Calculated properties

Task: estimate the transition-state theory on HSE06-D3(BJ)//r²SCAN+rVV10 result for the etch step (*O)3SiF + HF(g) + HF(g) → (*O)2SiF2 + *OH + HF(g) (HF breaking the Si-O back bond, with a second HF as the proton's relay) on amorphous SiO2 with 1.4 free OH per nm² (at the Si that starts bonded to F at 1.58, O at 1.62, O at 1.64 and O at 1.66 Å, whose 1.66 Å bond breaks, 1.45 nm² cell) (remark: r2SCAN+rVV10 missed its lab check on barriers; a lower adsorbed state, with the proton already passed, may exist; one patch of a glass that a learned potential made; one site of one small amorphous model; the surface is metastable, as it has a lower form).
Answer: log₁₀ of the surface reaction rate constant k (s⁻¹) from the adsorbed state at 25 °C -3.6, log₁₀ of the surface reaction rate constant k (s⁻¹) from the adsorbed state at 250 °C 3.4 and log₁₀ of the surface reaction rate constant k (s⁻¹) from the adsorbed state at 600 °C 7.1

Q: What does transition-state theory on rev-vdW-DF2//r²SCAN+rVV10 give for the reaction Cl* + H* → HCl(g) (recombinative desorption) at the two atoms of one dimer (Ge-Cl and Ge-H) on otherwise H-covered Si(001)-2×1, with its top two layers of Ge (2.36 nm² surface cell) (remark: r2SCAN+rVV10 missed its lab check on barriers; the products lie above the transition state)?
A: The log10 k (k in s⁻¹) at 400 °C is 2.1, the log10 k (k in s⁻¹) at 600 °C is 4.6, the log10 k (k in s⁻¹) at 800 °C is 6.2 and the log10 k (k in s⁻¹) at 1000 °C is 7.4.

Task: estimate the transition-state theory on rev-vdW-DF2//r²SCAN+rVV10 result for the etch step (*Si)2(*SiH)SiH + H2O(g) + H2O(g) → (*Si)(*SiH)SiH(OH) + *SiH + H2O(g) (H2O breaking the Si-Si back bond, with a second H2O as the proton's relay) on Si(100)-(2×1) passivated with one H per dimer atom (two per dimer) (1.18 nm² surface cell) (remark: r2SCAN+rVV10 missed its lab check on barriers).
Answer: log10 k (k in s⁻¹) at 25 °C, starting from the adsorbed state -13.4, log10 k (k in s⁻¹) at 250 °C, starting from the adsorbed state -3.3 and log10 k (k in s⁻¹) at 600 °C, starting from the adsorbed state 1.9